First-principles data

| formula | space group | method | remark | volume [Å3/atom] |
|---|---|---|---|---|
| Lu4Te2SeS | P2/m | r2SCAN | - | 23.9 |
| Au8Sb | I4/mmm | SevenNet-l3i5 (machine-learned potential) | - | 18.9 |
| NiCu3 | P4/mmm | MEAM (force field) | - | 11.6 |
| lithium aluminum diselenide | Pna2_1 | PET-OMAD-S+D3(BJ) (machine-learned potential) | - | 22.0 |
| YSc3AlN5 | Imm2 | SevenNet-l3i5 (machine-learned potential) | - | 11.7 |
| Fe4Pt2Pd2GaSi2Ge | I4mm | SevenNet-0 (machine-learned potential) | - | 13.2 |
| Mg3RhGa2 | Immm | PET-MAD-S 1.6 (machine-learned potential) | doubtful: it relaxed to a cell whose proportions differ from the given one's by over 8% | 17.8 |
| Sb3Se4 | C2/m | rev-vdW-DF2 | - | 26.9 |